Simulation summary

crystal, symmetry, case, theory, remark, result
BaIn5, P6/mmm, -, PBEsol, -, V/N 28.2 A^3/atom
NbReSe2Te2, P3m1, -, r2SCAN+rVV10, -, V/N 23.9 A^3/atom
Ge2Rh, I4/mcm, -, optB88-vdW, without LO-TO splitting, highest optical phonon frequency at Γ 242 cm^-1
CTiV, P4/nmm, on the lattice of TiVN, LDA, -, mean density of states in a window of roughly ±0.2 eV centred on E_F 0.785 states/eV per atom
ZnCdSe2, P3m1, 1 + 1 superlattice, r2SCAN, -, "κ_l,avg (300 K) 5.964 W/(m K); in-plane (⊥ c) lattice thermal conductivity at 300 K 5.962 W/(m K); average lattice thermal conductivity of the isotopically pure crystal at 300 K 6.109 W/(m K)"
Li2Na2S3SeZr, P1, -, HSE06, -, calculated lowest direct band-gap energy E_dir 3.383 eV
GaIr2Zn, Fm-3m, on the lattice of ZnCo2Ga, PBEsol, -, calculated electronic band gap 0.00 eV
Ir2MoTi3, Cmmm, -1% biaxial strain in the (001) plane, r2SCAN, -, minimum optical phonon frequency ω_min at the Γ point (imaginary modes negative) 111.5 cm^-1
MgNaO2Rb, C2/c, +1.5% biaxial strain in the (001) plane, B3LYP, -, calculated lowest direct band-gap energy E_dir 4.404 eV; strain energy per atom 1.943 meV atom⁻¹; average in-plane stress (σ_xx + σ_yy)/2 (tensile > 0) 1.358 GPa
α-Sn, Fd-3m, +1.6% uniaxial strain along [001], GFN1-xTB (tight binding), -, strain energy per atom 0.991 meV atom⁻¹; uniaxial stress (tension positive) 0.570 GPa
ZnTe (zinc telluride), F-43m, +3% shear strain between [001] and [110], Stillinger-Weber (force field), -, strain energy per atom 1.831 meV atom⁻¹; shear component of the stress tensor 0.695 GPa
InN4Sc2Y, P4mm, -, PBEsol, without LO-TO splitting, highest optical phonon frequency at Γ 607 cm^-1
N6Zn, P2_1/c, +0.75% uniaxial strain along [010], r2SCAN+D3(BJ)-ATM, -, calculated lowest direct band-gap energy E_dir 4.270 eV
Cr2MnSe4, P-1, -, PBEsol, -, E_f -0.46 eV per atom
CdFrI3, Pm-3m, -, HSE06, -, E_f -1.13 eV per atom
GeMg2Sc, P4/mmm, -, MS0, -, mean density of states in a window of roughly ±0.2 eV centred on E_F 0.344 states/eV per atom; average band velocity magnitude at E_F 6.909 10⁵ m/s
cadmoselite (cadmium selenide), -, +2% biaxial strain in the (10-10) plane, vdW-DF, -, strain energy per atom 4.134 meV atom⁻¹; average in-plane stress (σ_xx + σ_yy)/2 (tensile > 0) 1.109 GPa
AuTaF6, P42/mcm, -, PBEsol, -, electron effective mass m* 0.67 mₑ
ordered Ga0.5Al0.5P, P-4m2, -2.4% biaxial strain in the (110) plane, r2SCAN, -, strain energy per atom 11.54 meV atom⁻¹; average in-plane stress (σ_xx + σ_yy)/2 (tensile > 0) -3.795 GPa
CaN2Sn, I-42d, -, PBEsol, without LO-TO splitting, highest optical phonon frequency at Γ 646 cm^-1
Ca3Pt6ScY2, C2, -, r2SCAN+SOC, -, E_f -1.07 eV per atom
Al2InP2Sb, Cm, -, LDA, doubtful, harmonic average of the effective mass of holes over crystal directions 0.217 mₑ
C4CuN3, Ima2, on the lattice of AgC4N3, rVV10, -, minimum optical phonon frequency ω_min at the Γ point (imaginary modes negative) 53.64 cm^-1
RbN3 (rubidium azide), R-3m, -, SCAN0, -, calculated lowest direct band-gap energy E_dir 6.424 eV